thorium nitride iodide (P4/nmm, #129), at 600 K by r2SCAN+rVV10 -> a-axis lattice thermal conductivity 5.8 W/(m K), lattice thermal conductivity κl in the b direction 5.8 W/(m K), lattice part of the thermal conductivity along c 0.53 W/(m K)
tin tetrafluoride (I4_1/a, #88) by r2SCAN (remark: without LO-TO splitting) -> highest optical phonon frequency at Γ 551 cm⁻¹
CuBiSrS3 (Cmcm, #63) by HSE06 -> high-frequency dielectric constant 7.62, n 2.76, optical anisotropy Δn 0.447, sub-bandgap reflectance 0.219, high-frequency polarizability α∞ 22.4 Å³ per formula unit
aluminium monoxycarbide (R-3m, #166), at 300 K by r2SCAN -> 50% quantile of the κL-weighted phonon frequency distribution for a 100 nm grain size 228 cm⁻¹, 90% quantile of the κL-weighted phonon frequency distribution for a 100 nm grain size 400 cm⁻¹
OsGd3O7 (Amm2, #38) by r2SCAN and HSE06 -> highest polar LO phonon frequency 842 cm⁻¹
CuYO3 (Pbcm, #57), at 600 K by r2SCAN -> a-axis lattice thermal conductivity 4.1 W/(m K), lattice thermal conductivity κl in the b direction 4.1 W/(m K), lattice part of the thermal conductivity along c 6.9 W/(m K)
InWO4 (P21/c) by r2SCAN+U -> average on-site harmonic force constant for indium 256 N/m, average on-site harmonic force constant for tungsten 500 N/m, average on-site harmonic force constant for oxygen 215 N/m
hexagonal magnesium boronitride, hole transport by r2SCAN + SOC -> thermopower at 900 K for a doping level of 1e+18 cm⁻³ 826 μV/K, thermopower at 900 K for a doping level of 1e+19 cm⁻³ 628 μV/K, thermopower at 900 K for a doping level of 1e+20 cm⁻³ 430 μV/K, thermopower at 900 K for a doping level of 1e+21 cm⁻³ 233 μV/K